{"formula": "Bi₆BaK", "sg": "Fm-3m", "xc": "r2SCAN", "net moment [μB/atom]": 0.00}
{"formula": "PbSi₃₁", "sg": "I-43m", "xc": "r2SCAN", "net moment [μB/atom]": 0.00}
{"formula": "VLi₃O₄", "sg": "P-43m", "xc": "r²SCAN+rVV10", "net moment [μB/atom]": 0.00}
{"formula": "Al₃O₄", "sg": "C2", "xc": "r2SCAN", "net moment [μB/atom]": 0.00}
{"formula": "TcMo₁₇S₃₆", "sg": "Amm2", "xc": "r²SCAN+rVV10", "net moment [μB/atom]": 0.00}
{"formula": "Ag₃NbPo₄", "sg": "P-43m", "xc": "r²SCAN+rVV10", "net moment [μB/atom]": 0.00}
{"formula": "BaLaPdGe", "sg": "Pmmn", "xc": "r²SCAN+rVV10", "net moment [μB/atom]": 0.00}
{"formula": "CsTa14Nb4W4As4", "sg": "P4/mmm", "xc": "r2SCAN", "net moment [μB/atom]": 0.00}